{"compound": "the gas-phase protolysis NbF5 + CH3CH(CH3)OH → Nb(CH3CH(CH3)O)F4 + HF", "method": "ωB97M-V//ωB97X-D3(BJ)", "remark": "this method missed its lab check on transition metals' reaction enthalpies", "H(products) − H(reactants) at 298 K [kJ/mol]": -3.0, "ΔrG(100 °C, 1 bar) [kJ/mol]": 6.6, "ΔrG(200 °C, 1 bar) [kJ/mol]": 10.1, "ΔrG(300 °C, 1 bar) [kJ/mol]": 13.5, "ΔrG(400 °C, 1 bar) [kJ/mol]": 17.0}
{"compound": "the gas-phase reaction SiMe2(OMe)2 + H2O → SiMe2(OH)(OMe) + MeOH", "method": "PBE0-D3(BJ)", "remark": "not checked against measurements", "molar enthalpy of reaction, Δ_rH_m, at 298 K [kJ/mol]": 3.6, "ΔS of reaction at T = 298 K and p = 1 bar [J/(mol K)]": 19}
{"compound": "gas-phase reaction GaH3 + H2S → GaH2(SH) + H2", "method": "r2SCAN-D4//PBE0-D3(BJ)", "remark": "not checked against measurements", "molar enthalpy of reaction, Δ_rH_m, at 298 K [kJ/mol]": -91.9}
{"compound": "gas-phase reaction TaCl4(NEt2) → TaCl4(NHEt) + C2H4", "method": "PBE0-D3(BJ)", "remark": "not checked against measurements", "molar enthalpy of reaction, Δ_rH_m, at 298 K [kJ/mol]": 95.8, "ΔS of reaction at T = 298 K and p = 1 bar [J/(mol K)]": 173}
{"compound": "gas-phase reaction Ga(OtBu)3 → Ga(OH)(OtBu)2 + Me2C=CH2", "method": "PBE0-D3(BJ)", "remark": "not checked against measurements", "molar enthalpy of reaction, Δ_rH_m, at 298 K [kJ/mol]": 67.2, "ΔS of reaction at T = 298 K and p = 1 bar [J/(mol K)]": 201}
{"compound": "the gas-phase abstraction GeCl4 + SiH3 → GeCl3 + SiH3Cl", "method": "r2SCAN-D4//ωB97X-D3(BJ)", "H(products) − H(reactants) at 298 K [kJ/mol]": -72.0}
{"compound": "gas-phase reaction Al(NMe2)3 + H2O → Al(NMe2)2(OH) + HNMe2", "method": "CCSD(T)//PBE0-D3(BJ)", "remark": "not checked against measurements", "molar enthalpy of reaction, Δ_rH_m, at 298 K [kJ/mol]": -47.9}
{"compound": "gas-phase reaction HF + SiH3OSiOSiH3 → SiHF(OSiH3)2", "system": "second reactant: a molecular model of a twofold Si, which is a silylene; surface modeled: silica", "method": "r2SCAN-D4//ωB97X-D3(BJ)", "remark": "not checked against measurements", "H(products) − H(reactants) at 298 K [kJ/mol]": -318.2}
{"compound": "gas-phase reaction OCHNCO → HCO + NCO", "method": "CCSD(T)//PBE0-D3(BJ)", "remark": "not checked against measurements", "298 K enthalpy of reaction [kJ/mol]": 384.7}
{"compound": "gas-phase reaction Sr(OtBu)2 → Sr(OH)(OtBu) + Me2C=CH2", "method": "ωB97M(2)//PBE0-D3(BJ)", "remark": "not checked against measurements", "molar enthalpy of reaction, Δ_rH_m, at 298 K [kJ/mol]": 66.2}
{"compound": "gas-phase oxidative addition Pt(acac)2 + H2O → PtH(acac)2(OH)", "system": "acac: acetylacetonate", "method": "PBE0-D3(BJ)//ωB97X-D3(BJ)", "remark": "the same calculation in ωB97M-V missed its lab check on transition metals' reaction enthalpies; a species has a lower, rearranged form", "H(products) − H(reactants) at 298 K [kJ/mol]": 103.4}
{"compound": "gas-phase reaction Ru(PF3)5 → Ru(PF3)4 + PF3", "method": "rev-vdW-DF2//PBE0-D3(BJ)", "remark": "the same calculation in ωB97M-V missed its lab check", "298 K enthalpy of reaction [kJ/mol]": 152.1}
{"compound": "addition reaction MoOCl₄ + SiH₂Cl₂ → Mo(SiH₂ClO)Cl₅ in the gas phase", "method": "PBE0-D3(BJ)//ωB97X-D3(BJ)", "remark": "not checked against measurements", "H(products) − H(reactants) at 298 K [kJ/mol]": 44.2}
{"compound": "gas-phase reaction WHBr4 → WBr3 + HBr", "method": "PBE0-D3(BJ)", "remark": "not checked against measurements", "molar enthalpy of reaction, Δ_rH_m, at 298 K [kJ/mol]": 142.6, "ΔS of reaction at T = 298 K and p = 1 bar [J/(mol K)]": 148}
{"compound": "gas-phase protolysis Ir(MeCp)(cod) + HCl → Ir(cod)Cl + MeCpH", "system": "MeCpH: 1-methylcyclopentadiene, cod: 1,5-cyclooctadiene", "method": "r2SCAN-D4//ωB97X-D3(BJ)", "remark": "the same calculation in ωB97M-V missed its lab check on transition metals' reaction enthalpies", "H(products) − H(reactants) at 298 K [kJ/mol]": 89.1}
{"compound": "abstraction reaction MoO₂Cl₂ + SiH₃ → MoO₂Cl + SiH₃Cl in the gas phase", "method": "ωB97M-V//ωB97X-D3(BJ)", "remark": "this method missed its lab check on transition metals' reaction enthalpies", "H(products) − H(reactants) at 298 K [kJ/mol]": -62.0, "ΔrG(100 °C, 1 bar) [kJ/mol]": -68.4, "ΔrG(200 °C, 1 bar) [kJ/mol]": -69.9, "ΔrG(300 °C, 1 bar) [kJ/mol]": -71.2, "ΔrG(400 °C, 1 bar) [kJ/mol]": -72.5}